Crystal; Space group; Functional; Calculated band gap [eV]
trigonal Ni-Sn compound NiSn₂; P3̄m1; r2SCAN; 0.00